{"compound": "orthorhombic Sr₃Fe₂O₅", "space_group": "Immm", "method": "spin-polarised G0W0@HSE06 (with PBEsol+U's spin-orbit coupling added)", "energy separation between spin-up and spin-down conduction band minima from one-shot GW on HSE06 with spin-orbit interaction [eV]": 0.00, "QP band gap E_g (G0W0/HSE06, with SOC) [eV]": 2.37, "HSE06+G0W0+SOC energy of the lowest empty d level relative to the conduction band minimum [eV]": 1.63}
{"compound": "tetragonal MgTi₂O₄", "space_group": "I4₁/a", "method": "spin-polarised G0W0@HSE06 (with PBEsol+U's spin-orbit coupling added)", "energy separation between spin-up and spin-down conduction band minima from one-shot GW on HSE06 with spin-orbit interaction [eV]": 0.00, "QP band gap E_g (G0W0/HSE06, with SOC) [eV]": 2.36, "HSE06+G0W0+SOC energy of the lowest empty d level relative to the conduction band minimum [eV]": 0.00}
{"compound": "trigonal K₃V₃O₈", "space_group": "P3̄m1", "method": "spin-polarised G0W0@HSE06 (with r²SCAN+U's spin-orbit coupling added)", "energy separation between spin-up and spin-down conduction band minima from one-shot GW on HSE06 with spin-orbit interaction [eV]": 0.00, "QP band gap E_g (G0W0/HSE06, with SOC) [eV]": 3.37, "HSE06+G0W0+SOC energy of the lowest empty d level relative to the conduction band minimum [eV]": 0.00}
{"compound": "Ni₂SiO₄ spinel", "method": "spin-polarised G0W0@HSE06 (with r²SCAN+U's spin-orbit coupling added)", "energy separation between spin-up and spin-down conduction band minima from one-shot GW on HSE06 with spin-orbit interaction [eV]": 0.00, "QP band gap E_g (G0W0/HSE06, with SOC) [eV]": 6.45, "HSE06+G0W0+SOC energy of the lowest empty d level relative to the conduction band minimum [eV]": 0.00}